First-principles data

The complex formed by a S-for-N substitution and a S-for-N substitution in wurtzite aluminium nitride (charge -1, spin 1/2, about Cs symmetry, nucleus: Al with 4 N at 1.88 to 1.91 Å, 3.27 Å from the atom with the most spin) was studied in PBEsol on HSE06 geometries (remark: the isotropic part lacks core polarization), where its isotropic hyperfine parameter a for ²⁷Al equals 43.5 MHz and its ²⁷Al anisotropic hyperfine constant b (A∥ = a + 2b) equals 1.16 MHz. C on Al's site next to La on Al's site in alpha-Al2O3 (R-3c) (charge +2, spin 1/2, about C1 symmetry, nucleus: Al with 6 O at 1.80 to 1.98 Å, 1.85 Å from the atom with the most spin) was studied in r2SCAN on HSE06 geometries (remark: the isotropic part lacks core polarization), where its isotropic hyperfine parameter a for ²⁷Al equals -21.2 MHz and its ²⁷Al anisotropic hyperfine constant b (A∥ = a + 2b) equals -0.61 MHz.